Calculated properties

MoPbO$_{2}$ (C2/m)
functional: LDA+U
net spin moment: 0.00 μB per atom

Cr$_{2}$InGaO$_{8}$ (Imm2)
functional: PBEsol
net spin moment: 0.17 μB per atom

ThCr2Si2-type GdIr$_{2}$Si$_{2}$, +2% isotropic strain within the (001) plane
functional: HSEsol
net spin moment: 0.00 μB per atom

Fe$_{2}$Co$_{3}$Ge (P$\bar{3}$m1)
functional: HSE06
net spin moment: 1.83 μB per atom

rock-salt CrC
functional: LDA (VWN)
net spin moment: 0.50 μB per atom

ErZnAsO (R$\bar{3}$m), in the LaZnAsO lattice
functional: r2SCAN
net spin moment: 0.73 μB per atom

beta-TiBr3 (P63/mcm), at 2 GPa
functional: r2SCAN+D3(BJ)
remark: doubtful: the k-mesh, or the interpolation on it, may be too coarse
net spin moment: 0.04 μB per atom

L12 Fe3Ga (Pm-3m)
functional: HSEsol
net spin moment: 2.00 μB per atom

LaCoNiP2 (I-4m2), +2% biaxial strain in the (001) plane
functional: PBEsol+SOC
net spin moment: 0.22 μB per atom

Rb$_{2}$MoH$_{4}$Br$_{2}$ (I4/mmm)
functional: PBEsol+SOC
net spin moment: 0.22 μB per atom

eta-Mn3N2 (I4/mmm), +1.5% biaxial strain in the (001) plane
functional: r2SCAN
net spin moment: 0.00 μB per atom

MnAg$_{2}$AuS$_{4}$ (I$\bar{4}$2m), +1% isotropic strain within the (001) plane
functional: r2SCAN+rVV10
net spin moment: 0.27 μB per atom

VNi2Zn (P4/mmm), on the lattice of VRu2Zn
functional: SCAN+rVV10
net spin moment: 0.64 μB per atom

CuTiF$_{6}$ (Fm$\bar{3}$m)
functional: PBEsol+SOC
net spin moment: 0.12 μB per atom

MoWOF8 (Cm)
functional: HSE06
net spin moment: 0.18 μB per atom

FeCo$_{2}$PdN (P4/mmm), strained +1.12% in shear between [110] and [001]
functional: HSE06
net spin moment: 1.42 μB per atom